Calculated properties

According to HSE06 hybrid DFT, the Sc–vacancy complex (ScGa–VGa) in wurtzite gallium nitride (charge 0, spin 3/2, about Cs symmetry, nucleus: Ga with 4 N at 1.92 to 1.94 Å, 3.9 Å from the atom with the most spin, mean of 2 alike) has a ⁶⁹Ga nuclear quadrupole coupling eQV_zz/h of 12.1 MHz, an EFG asymmetry (V_xx − V_yy)/V_zz of 0.27, a N↑ − N↓ in the atom's Voronoi cell of -0.005 electrons, a N_s↑ − N_s↓ in the atom's PAW sphere of -0.005 electrons, a spin-up minus spin-down p occupation in the atom's PAW sphere of -0.010 electrons and a N_d↑ − N_d↓ in the atom's PAW sphere of 0.008 electrons.

At the DD-PBE0 on HSE06 geometries level, technetium substituting for gallium in beta-Ga2O3 (charge +1, spin 3/2, on the Ga site with 6 O at a mean 2.00 Å, about Cs symmetry, nucleus: Ga with 6 O at 1.91 to 2.13 Å, 3.14 Å from the atom with the most spin, mean of 2 alike) shows a ⁶⁹Ga nuclear quadrupole coupling eQV_zz/h of 11.7 MHz and a N↑ − N↓ in the atom's Voronoi cell of 0.006 electrons.